First-principles data

ZnIr17La27 [P1]
functional: r2SCAN meta-GGA
average volume per atom: 26.9 A^3/atom

GaSbO4 [Cmmm]
functional: r²SCAN+rVV10
average volume per atom: 10.7 A^3/atom